DFT results

NbSiSe [No. 129], +1.6% biaxial strain in the (001) plane, other dimensions held by rSCAN → density of states within about 0.2 eV of the Fermi level 0.390 states/eV per atom
Nb2Ta2CN3 [No. 8], -2% uniaxial strain along [100] by LAK → density of states within about 0.2 eV of the Fermi level 0.308 states/eV per atom
Mo2Ti [No. 227] by r²SCAN → density of states within about 0.2 eV of the Fermi level 0.528 states/eV per atom
PtZrSi3 [No. 10] by GGA-PBEsol → density of states within about 0.2 eV of the Fermi level 0.254 states/eV per atom, shear modulus (Hill average) 68.66 GPa, Young's modulus (Hill average) 179.6 GPa, Poisson's ratio (Hill average) 0.308, longitudinal speed of sound in a polycrystal 5.744 km/s, transverse speed of sound in a polycrystal 3.027 km/s
cubic perovskite NbSrO3 [No. 221], +2% biaxial strain in the (001) plane by GGA-PBEsol → density of states within about 0.2 eV of the Fermi level 0.248 states/eV per atom, mean in-plane stress, positive in tension 7.232 GPa
γ-SnCu3, at 4 GPa by AM05 → density of states within about 0.2 eV of the Fermi level 0.204 states/eV per atom, mean Fermi velocity 12.64 10⁵ m/s
AlZn3Sr2 [No. 187] by v2-sregTM → density of states within about 0.2 eV of the Fermi level 0.651 states/eV per atom
Hf5AlRh4 [P4/mmm] by GGA-PBEsol → density of states within about 0.2 eV of the Fermi level 0.793 states/eV per atom